DFT results

In4Ga3P6Sb [R3m] | r2SCAN | G<sub>Hill</sub> 37.59 GPa | E<sub>Hill</sub> 95.42 GPa | stiffness matrix element C11 123.5 GPa | stiffness matrix element C12 44.38 GPa | stiffness matrix element C13 36.25 GPa | stiffness matrix element C33 139.8 GPa
Na<sub>2</sub>Li<sub>2</sub>TaO<sub>4</sub> [C2/m] | PET-OMat-S (machine-learned potential) | G<sub>Hill</sub> 52.75 GPa | E<sub>Hill</sub> 123.3 GPa | Poisson's ratio ν<sub>H</sub> in the Hill approximation 0.168 | isotropic aggregate V<sub>P</sub> 5.311 km s⁻¹ | S-wave velocity of the polycrystalline material 3.354 km s⁻¹ | elastic-constant Debye temperature T<sub>D</sub> 480.0 K